Calculated properties

Task: estimate the DFT-r2SCAN result for the (100) surface plane of orthorhombic distrontium silicide (top layer Sr, then Sr).
Answer: outward displacement of the outermost Sr atoms relative to the slab centre -0.56 Å

Q: What does DFT-r2SCAN give for the (001) surface plane of tetragonal Ga₅FeU in P4/mmm (top layer half a layer of Fe, then 2 Ga)?
A: The outward displacement of the outermost Fe atoms relative to the slab centre is -0.50 Å.

Q: What does DFT-r2SCAN give for the (111) surface plane of cubic cuprous hexafluoroantimonate (CuSbF₆) in Fm3̄m (top layer half a layer of Cu, then 3 F)?
A: The outward displacement of the outermost Cu atoms relative to the slab centre is -1.16 Å.

Q: What does r²SCAN+U give for the (110) surface plane of tetragonal VMg₄O₅ in I4/m (top layer half a layer of VO, then MgO)?
A: The outward displacement of the outermost V atoms relative to the slab centre is 0.01 Å and the outward displacement of the outermost O atoms relative to the slab centre is -0.02 Å.

Task: estimate the r²SCAN+rVV10 result for the (331) surface plane of cubic rubidium hexachlorostannate(IV) (Rb₂SnCl₆) in Fm3̄m (top layer 2 Cl (out of RbCl₃), then RbCl (out of RbCl₃) and Sn).
Answer: outward displacement of the outermost Cl atoms relative to the slab centre -0.04 Å

Task: estimate the r²SCAN+rVV10 result for the (100) surface plane of rock-salt stannous telluride (top layer SnTe, then SnTe).
Answer: outward displacement of the outermost Sn atoms relative to the slab centre -0.16 Å and outward displacement of the outermost Te atoms relative to the slab centre -0.05 Å

Task: estimate the DFT-r2SCAN result for the (001) surface plane of tetragonal Mn₅GeB₂ in I4/mcm (top layer half a layer of Ge, then 2 Mn).
Answer: outward displacement of the outermost Ge atoms relative to the slab centre 0.10 Å

Task: estimate the DFT-r2SCAN result for the (101̄) surface plane of monoclinic RuGaCa₂O₆ in P2₁/c (top layer half a layer of O, then half a layer of O and O).
Answer: outward displacement of the outermost O atoms relative to the slab centre -0.16 Å

Q: What does DFT-r2SCAN give for the (021) surface plane of orthorhombic Pd₆Mg₅Si in Cmmm (top layer half a layer of Mg, then Pd)?
A: The outward displacement of the outermost Mg atoms relative to the slab centre is -0.15 Å.

Q: What does DFT-r2SCAN give for the (11-22) surface of Zr5Sn3S in P63/mcm (ending in Sn over 2 Zr)?
A: The outward displacement of the outermost Sn atoms relative to the slab centre is -0.09 Å.

Q: What does DFT-r2SCAN give for the (130) surface plane of orthorhombic Sc₇AsS₅ in Cmcm (top layer ScAs (out of Sc₃As), then 2 Sc (out of Sc₃As) and 2 S)?
A: The outward displacement of the outermost As atoms relative to the slab centre is 0.00 Å and the outward displacement of the outermost Sc atoms relative to the slab centre is -0.33 Å.

Task: estimate the DFT-r2SCAN result for the (112̄0) surface plane of rhombohedral GaZnAsS in R3m (top layer GaZnAsS, then GaZnAsS).
Answer: outward displacement of the outermost As atoms relative to the slab centre 0.35 Å, outward displacement of the outermost Ga atoms relative to the slab centre -0.41 Å, outward displacement of the outermost S atoms relative to the slab centre -0.06 Å and outward displacement of the outermost Zn atoms relative to the slab centre -0.51 Å

Task: estimate the r²SCAN+rVV10 result for the (101) surface plane of orthorhombic SrLiSb in Pnma (top layer Sb, then 2 Sr).
Answer: outward displacement of the outermost Sb atoms relative to the slab centre -0.15 Å

Q: What does DFT-r2SCAN give for the (001) surface plane of orthorhombic PbMgEu in Pnma (top layer Eu, then Pb)?
A: The outward displacement of the outermost Eu atoms relative to the slab centre is -0.10 Å.

Task: estimate the DFT-r2SCAN result for the (001) surface of Zn2V2O7 in P-1 (ending in O over O and Zn).
Answer: outward displacement of the outermost O atoms relative to the slab centre -0.12 Å

Q: What does DFT-r2SCAN give for the (010) surface plane of monoclinic CoNdC₂ in Cc (top layer C, then NdCoC)?
A: The outward displacement of the outermost C atoms relative to the slab centre is -0.38 Å.

Task: estimate the DFT-r2SCAN result for the (110) surface plane of monoclinic VTi₅C₃ in C2/m (top layer Ti, then Ti and 2 C).
Answer: outward displacement of the outermost Ti atoms relative to the slab centre -0.19 Å

Q: What does DFT-r2SCAN give for the (001) surface plane of orthorhombic AuCa in Cmcm (top layer AuCa, then AuCa)?
A: The outward displacement of the outermost Ca atoms relative to the slab centre is -0.06 Å and the outward displacement of the outermost Au atoms relative to the slab centre is -0.12 Å.

Q: What does DFT-r2SCAN give for the (112̄0) surface plane of rhombohedral BiIn₆ in R3̄ (top layer In, then In and In)?
A: The outward displacement of the outermost In atoms relative to the slab centre is -0.36 Å.

Task: estimate the DFT-r2SCAN result for the (110) surface of ScAg2Al in Fm-3m (ending in ScAg2Al over ScAg2Al).
Answer: outward displacement of the outermost Sc atoms relative to the slab centre 0.08 Å, outward displacement of the outermost Al atoms relative to the slab centre -0.15 Å and outward displacement of the outermost Ag atoms relative to the slab centre -0.01 Å

Task: estimate the DFT-r2SCAN result for the (110) surface plane of cubic Ti₃AlN₄ in Pm3̄m (top layer half a layer of Ti₂N₂, then AlTiN₂).
Answer: outward displacement of the outermost Ti atoms relative to the slab centre -0.25 Å and outward displacement of the outermost N atoms relative to the slab centre -0.12 Å

Task: estimate the DFT-r2SCAN result for the (001) surface plane of orthorhombic IrSnAuS₃ in Cmcm (top layer half a layer of AuSnS, then S).
Answer: outward displacement of the outermost Au atoms relative to the slab centre -0.58 Å, outward displacement of the outermost Sn atoms relative to the slab centre -0.34 Å and outward displacement of the outermost S atoms relative to the slab centre 0.02 Å

Q: What does DFT-r2SCAN give for the (101̄0) surface plane of trigonal Sc₆O in P3̄1m (top layer 2 Sc, then Sc₂O)?
A: The outward displacement of the outermost Sc atoms relative to the slab centre is -0.04 Å.

Q: What does DFT-r2SCAN give for the (100) surface plane of tetragonal PdTa in P4/nmm (top layer PdTa, then PdTa)?
A: The outward displacement of the outermost Ta atoms relative to the slab centre is -0.19 Å and the outward displacement of the outermost Pd atoms relative to the slab centre is 0.00 Å.

Task: estimate the DFT-r2SCAN result for the (112̄) surface plane of monoclinic GaBaN in C2/m (top layer Ga, then Ba₂N₂).
Answer: outward displacement of the outermost Ga atoms relative to the slab centre -0.25 Å

Task: estimate the DFT-r2SCAN result for the (112) surface plane of tetragonal barium squarate (BaC₄O₄) in I4/mcm (top layer O, then CO₂).
Answer: outward displacement of the outermost O atoms relative to the slab centre 0.01 Å

Task: estimate the DFT-r2SCAN result for the (001) surface plane of orthorhombic PdTiGe in Pnma (top layer Pd, then Ge).
Answer: outward displacement of the outermost Pd atoms relative to the slab centre -0.12 Å

Q: What does DFT-r2SCAN give for the (101) surface plane of tetragonal Ir₂CuO₆ in P4₂/mnm (top layer half a layer of Cu, then O)?
A: The outward displacement of the outermost Cu atoms relative to the slab centre is -0.53 Å.

Q: What does r²SCAN+rVV10 give for the (101) surface plane of tetragonal In₃BiTe₂ in I4/mmm (top layer half a layer of In, then Te, In and Bi)?
A: The outward displacement of the outermost In atoms relative to the slab centre is -0.23 Å.

Q: What does DFT-r2SCAN give for the (112) surface of CuAu-ordered InGaP2 in P-4m2 (ending in P over InGa)?
A: The outward displacement of the outermost P atoms relative to the slab centre is 0.20 Å.

Q: What does DFT-r2SCAN give for the (100) surface plane of monoclinic V₃AlO₉ in C2/c (top layer half a layer of Al, then O)?
A: The outward displacement of the outermost Al atoms relative to the slab centre is -1.38 Å.

Q: What does DFT-r2SCAN give for the (100) surface of Sc3NiC4 in Immm (ending in Sc3NiC4 over Sc3NiC4)?
A: The outward displacement of the outermost Ni atoms relative to the slab centre is -0.17 Å, the outward displacement of the outermost Sc atoms relative to the slab centre is -0.03 Å and the outward displacement of the outermost C atoms relative to the slab centre is -0.20 Å.